At the r2SCAN+rVV10 level, amorphous Ge₄₇Ga₁₉Se₃₄ (remark: a learned potential made the glass) shows a clamped-ion relative permittivity of 13.8 and a static dielectric constant (electronic + ionic) of 18.7. At the r2SCAN+rVV10 level, amorphous 50.8Nb₂O₅–38.7SiO₂–10.5La₂O₃ (mol%) (remark: a learned potential made the glass) shows a clamped-ion relative permittivity of 3.81 and a static dielectric constant (electronic + ionic) of 16.7. At the r2SCAN+rVV10 level, aluminum zirconium hafnium oxynitride glass (Zr/(Al+Zr+Hf) = 0.26, Hf/(Al+Zr+Hf) = 0.18, N/(N+O) = 0.5) (remark: a learned potential made the glass) shows a clamped-ion relative permittivity of 4.86 and a static dielectric constant (electronic + ionic) of 17.6. At the r2SCAN+rVV10 level, amorphous Ge₃₁Sb₁₆As₁₁Se₄₂ (remark: a learned potential made the glass) shows a clamped-ion relative permittivity of 12.5 and a static dielectric constant (electronic + ionic) of 21.4.